First-principles data

Task: estimate the r2SCAN with HSE06's shift result for melt-quenched amorphous Si$_{17}$Te$_{83}$ (remark: a learned potential made the glass; this method failed a lab check: Tauc gap, between like materials).
Answer: calculated Tauc gap 0.721 eV

Task: estimate the r2SCAN with HSE06's shift result for melt-quenched amorphous 50.3TiO$_{2}$-17.2Sc$_{2}$O$_{3}$-27HfO$_{2}$-5.5Al$_{2}$O$_{3}$ (mol%) (remark: a learned potential made the glass).
Answer: calculated Tauc gap 4.27 eV and refractive index at 633 nm 2.180

Q: What does r2SCAN give for melt-quenched amorphous 22.4Al$_{2}$O$_{3}$-34.2HfO$_{2}$-34.2TiO$_{2}$-9.2Sc$_{2}$O$_{3}$ (mol%) (remark: a learned potential made the glass)?
A: The static dielectric constant is 17.5.

Task: estimate the r2SCAN+rVV10 result for melt-quenched amorphous 45.5HfO$_{2}$-34.7ZrO$_{2}$-12.6La$_{2}$O$_{3}$-7.2Al$_{2}$O$_{3}$ (mol%) (remark: a learned potential made the glass).
Answer: density 6.904 g/cm³, Young's modulus 119 GPa, mean coordination of the cations 6.30, mean bond length 2.184 Å and formation energy -3.67 eV/atom

Task: estimate the r2SCAN result for melt-quenched amorphous Ge$_{28}$Ga$_{23}$Te$_{27}$Se$_{22}$ (remark: a learned potential made the glass).
Answer: static dielectric constant 18.3

Q: What does r2SCAN give for amorphous Si92Zr8 oxide (remark: a learned potential made the glass)?
A: The static dielectric constant is 4.33.

Task: estimate the r2SCAN with HSE06's shift result for melt-quenched amorphous Sb$_{56}$In$_{13}$Te$_{31}$ (remark: a learned potential made the glass).
Answer: refractive index at 1550 nm 5.768

Task: estimate the r2SCAN result for amorphous W67N28P5 (remark: a learned potential made the glass).
Answer: density 15.42 g/cm³ and formation energy 0.0808 eV/atom

Task: estimate the r2SCAN+rVV10 result for amorphous Hf65Si18Zr17 oxide (remark: a learned potential made the glass).
Answer: density 7.583 g/cm³, Young's modulus 136 GPa, mean coordination of the cations 5.97, mean bond length 2.056 Å and formation energy -3.56 eV/atom

Q: What does r2SCAN with HSE06's shift give for melt-quenched amorphous Zr$_{0.9}$Ba$_{0.1}$O$_{0.95}$N$_{0.633}$ (remark: a learned potential made the glass)?
A: The calculated Tauc gap is 3.26 eV and the refractive index at 633 nm is 2.469.

Task: estimate the r2SCAN+rVV10 result for amorphous Sb18Te82 (remark: a learned potential made the glass).
Answer: density 5.837 g/cm³, Young's modulus 19.3 GPa, mean coordination 2.50, mean bond length 2.886 Å and formation energy 0.0735 eV/atom

Task: estimate the r2SCAN with HSE06's shift result for melt-quenched amorphous La$_{0.47}$Al$_{0.28}$Hf$_{0.25}$O$_{0.746}$N$_{0.586}$ (remark: a learned potential made the glass).
Answer: calculated Tauc gap 3.44 eV and refractive index at 633 nm 2.260